Simulation summary

formula, symmetry, case, functional, remark, result
ordered InP0.4As0.6, F222, -, r2SCAN, -, lattice constant a 6.027 Å; lattice constant b 6.027 Å; lattice constant c 30.14 Å
(100)-oriented BaCaCdAs2 surface, Cmc2_1, thickness t = 4.4 Å, r2SCAN, -, electron affinity 1.65 eV
CdHg2Zn5S8, P3m1, "Sb substituting for S (site 5 of 8), 1 in 24", HSE06, doubtful: it includes the strain energy of another functional's geometry, substitution energy 3.32 eV
(0001)-oriented CoPd surface, R-3m, thickness t = 8.4 Å, r2SCAN, -, density of states within about 0.2 eV of the Fermi level 0.875 states/eV per atom; spin polarisation near the Fermi level -56.92 %; largest spin moment on one atom 2.029 μB
HfGeO4, I4_1/a, "tungsten incorporated on the germanium sublattice (W_Ge), substitution level 1/4", HISS, -, calculated gap between filled and empty levels 3.300 eV; net spin moment of the cell 2 μB; largest spin moment on one atom 1.038 μB
(100)-oriented BaPt2GeBi surface, P2_1/m, thickness t = 4.8 Å, HISS, -, work function 3.09 eV
KInGe2O6, C2/c, "(001) surface, 5.4 Å film", PBEsol, -, electron affinity 4.96 eV
(100)-oriented SrTcO3 surface, C2/m, thickness t = 12.2 Å, HSE06, -, calculated band gap 1.67 eV